r2SCAN+rVV10 predicts that a neutral missing Si atom (site 4 of 5) in HfCo2NiSi5 in P3m1 (supercell of 36 atoms) has a DOS within ~0.4 eV of E_F of 0.327 states/eV per atom. GAM predicts that Zr3PtCu2Al3 in P-62m has a DOS within ~0.2 eV of E_F of 0.545 states/eV per atom. r2SCAN+rVV10 predicts that Al at the Cr position in Cr2MoVN4 in P-6m2 (x_Al = 12.5%) (remark: doubtful: the run may have ended in a false, metastable or unconverged electronic or spin state) has a spin polarization near the Fermi level of -21.22 % and a max. atomic spin moment m_s of 2.382 μB. PET-OMAD-S (machine-learned potential) gives In2AlAs2Sb in C2/m an average volume per atom of 22.6 Å³ per atom. HISS predicts that an Y2ScN3(010) slab in Immm (film 7.1 angstroms in thickness) has a computed minimum vertical band gap of 1.783 eV. PET-MAD-S 1.6 (machine-learned potential) predicts that Sc5HfAg4 in P4/mmm has an average volume per atom of 20.7 Å³ per atom. PBEsol gives W6Mo in C2/m a DOS within ~0.2 eV of E_F of 0.489 states/eV per atom. PBEsol gives SrRh2Sn2 in I4/mmm a ΔH_f of -0.62 eV/atom. PBEsol gives Zn at the Pd position in Sc2Pd2Ag in P4/mbm (1/12 substitution) a ΔE_sub of 0.98 eV. r²SCAN gives As substituting for Sn (site 1 of 6) in Sn3Ge2 in C2 (1 in 18) a ΔE_sub of 0.24 eV. HSE06 gives chalcopyrite CuGaSe2 in I-42d a computed largest E_g near the Fermi energy of 1.355 eV and a computed electronic gap between occupied and empty levels of 1.355 eV. When CuGaSe2 (I-42d) is measured, the band gap is 1.68 eV (chalcopyrite). vdW-DF-cx gives a neutral H interstitial in Tl2HgSiTe4 in I-42m (supercell of 32 atoms) (remark: doubtful: the moment doesn't fit the electron count, so bands are partly filled on this k-mesh) a total spin magnetic moment of the cell of 0.627 μB and a max. atomic spin moment m_s of 0.110 μB. PBEsol gives Ta2PdAl3 in P63/mmc a softest optical mode frequency at q = 0 (negative if unstable) of 102.8 cm-1. HSE06 gives a BaSn2Te3(100) slab in C2/c (film 14.0 angstroms in thickness) a surface energy γ of 0.20 J m-2. HSE06+D3(BJ) gives a 2D sheet of Pt3TiTeSe7 in Cm (thickness 1 layer) (remark: doubtful) an EA of 4.82 eV. r²SCAN gives CsK2I3 in P-3m1 an average volume per atom of 49.1 Å³ per atom. r2SCAN+rVV10 predicts that a Mg4NiO5(100) slab in C2/m (film 4.3 angstroms in thickness) has a computed E_g of 0.00 eV. mBEEF predicts that Cr substituting for Cu in delafossite LaCuO2 in R-3m (1 in 8) (remark: doubtful: it includes the strain energy of another functional's geometry) has a ΔE_sub of 0.04 eV. WC gives a Pb7S5Se2(100) slab in P-1 (film 8.2 angstroms in thickness) a computed E_g of 1.13 eV. PBEsol gives Bi at the S position in β-CuCNS in P63mc (1/8 substitution) (remark: doubtful) a total spin magnetic moment of the cell of 0.158 μB and a max. atomic spin moment m_s of 0.016 μB. vdW-DF2 gives neutral antisite Te on the Zn sublattice (site 2 of 3) in Cd4Zn3S5Te2 in R3m (42-site supercell, all Δμ = 0 relative to the elemental phases) (remark: doubtful: it includes the strain energy of another functional's geometry) an E_f of 3.66 eV. M06-SX predicts that Sr at the Ba position (8-fold site) in Ba2Zr2O5 in P4/mmm (1/8 substitution) has a computed largest E_g near the Fermi energy of 2.945 eV. HSE06 gives a neutral S-on-Au antisite in NaAuS2O8 in P21/c (48-atom cell, from the pure elements) an E_f of 1.08 eV. r2SCAN+SOC gives the (101) surface of RhPdBi4 in P4/mmm (7.7 Å film) (remark: doubtful: it includes the strain energy of another functional's geometry) a surface energy γ of 0.43 J m-2. HSE06 gives CoGa2 in Fddd a DOS within ~0.4 eV of E_F of 0.351 states/eV per atom. BEEF-vdW gives Pd at the Ir position in RuIr2Si2 in P-3m1 (1/12 substitution) (remark: doubtful: it includes the strain energy of another functional's geometry) a ΔE_sub of 0.01 eV. SG4 gives Sc4RhCu2Ga in R-3m a DOS within ~0.2 eV of E_F of 0.653 states/eV per atom. r²SCAN gives a neutral missing Ga atom (site 1 of 3) in GaAlAs2 in P3m1 (48-site supercell, all Δμ = 0 relative to the elemental phases) (remark: doubtful) an E_f of 3.69 eV. LDA predicts that a sheet of PdTeO3 in P21/m (2 layers) has an EA of 3.94 eV. HSE06 gives the (11-20) surface of BaGeOsO6 in P312 (7.7 Å film) an EA of 4.52 eV. HSE06 predicts that Y3Sb2Te in P-3m1 (remark: doubtful: it includes the strain energy of another functional's geometry) has a ΔH_f of -1.50 eV/atom. SG4 predicts that a TiTa(100) slab in P4/nmm (film 4.9 angstroms in thickness) has a DOS within ~0.2 eV of E_F of 1.277 states/eV per atom.